DFT results

VLiS3 (Cm) / r²SCANh / calculated bandgap 1.68 eV
CdAu2SiSeS2Te (Cm) / DFT-LDA (remark: doubtful: it relaxed to a cell whose proportions differ from the given one's by over 8%) / calculated bandgap 0.11 eV